First-principles data

Q: What does GGA-PBEsol give for HfGeO4 (Cmmm, no. 65)?
A: The density is 7.983 g/cm³, the mean distance to the nearest neighbour is 1.937 Å, the lattice constant a is 6.500 Å, the lattice constant b is 6.627 Å, the lattice constant c is 3.043 Å and the mean distance from the Hf site to its 6 nearest neighbours is 2.056 Å.

Task: estimate the r2SCAN+D3(BJ) result for LuSe3 (Cmcm, no. 63).
Answer: density 7.718 g/cm³, mean distance to the nearest neighbour 2.783 Å, lattice constant a 3.846 Å, lattice constant b 23.96 Å, lattice constant c 3.846 Å and mean distance from the Lu site to its 9 nearest neighbours 2.936 Å

Task: estimate the GGA-PBEsol result for WPt7 (Fm-3m).
Answer: density 21.37 g/cm³, mean distance to the nearest neighbour 2.771 Å, lattice constant a 7.839 Å and mean distance from the Pt site to its 12 nearest neighbours 2.771 Å

Q: What does r²SCAN give for CaSrPBr (R3m)?
A: The density is 3.348 g/cm³, the mean distance to the nearest neighbour is 2.992 Å, the lattice constant a is 4.351 Å, the lattice constant c is 21.65 Å and the mean distance from the Ca site to its 6 nearest neighbours is 3.062 Å.